- D022 VPt₃ [I4/mmm], Fe dopant on a vanadium site, substituted fraction x = 1/9: r2SCAN energy of substitution 1.27 eV
- HfNiP [P6̄m2], Fe dopant on a Ni site, substituted fraction x = 1/12: MACE-MPA-0 (machine-learned potential) energy of substitution 0.67 eV
- MoAl₅ [P6₃22], Ge dopant on an Al site (site 2 of 3), substituted fraction x = 1/30: PBEsol energy of substitution 0.33 eV
- InRhF₆ [R3̄], Ni dopant on a Rh site, substituted fraction x = 1/4: r2SCAN (remark: doubtful) energy of substitution -0.68 eV
- BaLaZn₂Si₂ [P3̄m1], Cd dopant on a Zn site, substituted fraction x = 1/8: r2SCAN energy of substitution 0.38 eV
- Ag, Nb on a lattice site, substituted fraction x = 1/27: BLYP (remark: doubtful: it includes the strain energy of another functional's geometry) energy of substitution 1.95 eV
- YSc₃Cu₄ [P4/mmm], Ti dopant on a Sc site (site 1 of 3), substituted fraction x = 1/12: LDA (remark: doubtful: it includes the strain energy of another functional's geometry) energy of substitution 0.60 eV
- PtNi₅Sn₂ [I4/mmm], In dopant on a Sn site, substituted fraction x = 1/8: PBEsol energy of substitution 0.50 eV